Simulation summary

[LDA] 180°-twisted ZrSe2 bilayer shifted halfway from AbC AcB to AbC BaC stacking, sites lettered from the bottom, anions in capitals, doped by two symmetric gates, carriers at 300 K, atoms held fixed (remark: not checked against measurements): electronic free energy relative to AbC AcB stacking with 3×10¹³ electrons per cm² = 11.81 meV per unit cell